{"compound": "α-cristobalite SiO2(101) surface with 2.4 OSi(CH3)3 and 2.4 OH groups per nm²", "system": "O atom (in O4Ru; bonded to Ru; accepting an H bond from O; one of 2 alike) of reacted RuO4 (turned into CH3O4Ru (with CH3 from the slab, on Si)), coverage 0.61 per nm²", "method": "PBEsol ΔSCF on r2SCAN+rVV10 geometries", "remark": "its lab check passed, but had no case like this; one of several forms of this termination; other products may be lower; less sure, as electrons probably drifted into a level that the hole pulls down", "core-level O 1s binding energy (from the vacuum level of the adsorbate-free surface, calibrated to one measured line) [eV]": 536.91, "core-level O 1s binding-energy shift (relative to the substrate's own line) [eV]": -0.31}